First-principles data

SiH3N(CH3)2 on Si-terminated C54 TiSi2(111) with 8.8 preadsorbed Br atoms per nm², surface cell area 1.36 nm²; rev-vdW-DF2 (remark: the surface itself rearranges; an adsorbed state may be short-lived; it may split as it lands; the layer has a lower arrangement that the search missed; may include a further rebuilding of the surface; the layer is metastable); net Bader charge on the adsorbate: 0.01 e; work function change on adsorption: -0.16 eV; highest harmonic wavenumber of the adsorbate: 2997 cm-1
GaAlSb2 (P-4m2), Ir at the Ga position, ordered alloy; DD-RSH-CAM (remark: a lower state may be missing); highest stable charge: 1 e
α-cristobalite SiO2(101) with 4.9 single Si-OH groups per nm², reaction O-Cu(acac)* + H2 → O-CuH* + Hacac (co-reactant's ligand exchange; following O-H* + Cu(acac)2 → O-Cu(acac)* + Hacac; the grafted Cu is bonded to one O of the surface), 1.63 nm² surface cell; transition-state theory on ωB97M-V//r2SCAN+rVV10 with a CCSD(T) cluster correction (remark: r2SCAN+rVV10 missed its lab check on barriers; the products lie above the transition state); log10 of the rate of crossing the barrier in s⁻¹ (from the gas at 1 Torr, per free site, 100 °C): -13.5; log10 of the rate of crossing the barrier in s⁻¹ (from the gas at 1 Torr, per free site, 200 °C): -9.9; log10 of the rate of crossing the barrier in s⁻¹ (from the gas at 1 Torr, per free site, 300 °C): -7.6; log10 of the rate of crossing the barrier in s⁻¹ (from the gas at 1 Torr, per free site, 400 °C): -6.0
amorphous Ga2O3, O atom (neighbours Ga at 1.85 Å (which has 4 O), Ga at 1.85 Å (4 O), Ga at 1.94 Å (4 O); 2.19 Å from the defect) at an O vacancy holding one H (charge +1; as H on metal; the missing O was bonded to 3 Ga; nearest metals Ga at 1.8 Å, Ga at 2.2 Å, Ga at 2.3 Å, Ga at 3.1 Å and Ga at 3.6 Å); HSE06 on r2SCAN geometries (remark: such values missed their lab check; a learned potential made the glass); quadrupole coupling C_Q of ¹⁷O: 6.46 MHz; field-gradient asymmetry η: 0.13
4-atom Zn cluster on the Co(0001) surface, without surface reaction; RPBE (remark: the same calculation in r2SCAN+rVV10 missed its lab check; a larger cell may hold a lower, longer shape); energy of the heaped or upright form less the flat-lying form: 0.46 eV
O vacancy near the o-HfO2(100)/a-SiO2 interface, 0.7 Å from interface 1, on the orthorhombic HfO2 side; TASK (remark: one site in one model; the defect moves or rebonds away from this site; the same calculation in HSE06 missed its lab check); transition level above valence band of orthorhombic HfO2 (+2/0): 5.06 eV
in-plane migration of the B interstitial along the Σ5 (310)[001] symmetric tilt boundary of CsCl-structure RhAl; r²SCAN (remark: not checked against measurements); segregation energy from the same defect in bulk RhAl (negative if bound): -4.55 eV
zinc-blende InP, In vacancy neighboring N at the P position, charge -2, spin 1/2, about Cs symmetry, nucleus: In with 4 P at 2.55 to 2.58 Å, 2.55 Å from the atom with the most spin; DD-PBE0 on HSE06 geometries (remark: the isotropic part lacks core polarization); isotropic ¹¹⁵In hyperfine coupling a: -89.5 MHz; axial ¹¹⁵In hyperfine coupling b (A∥ = a + 2b): -1.56 MHz